r²SCAN+rVV10 run on hydroxylated monoclinic ZrO₂(-111) facet bearing 4.5 bridging OH groups per square nanometer, RuO4 adsorbed, 1.33 nm² supercell (remark: includes a rearrangement of the surface) finished: nearest-neighbor distance from the molecule's O to surface Zr = 2.18 angstrom, nearest-neighbor distance from the molecule's Ru to surface O = 2.12 angstrom, nearest-neighbor distance from the molecule's O to surface H = 1.83 angstrom, relative lengthening of the molecule's most elongated Ru-O bond upon adsorption = 7 %, Bader net charge of the adsorbate = -0.38 e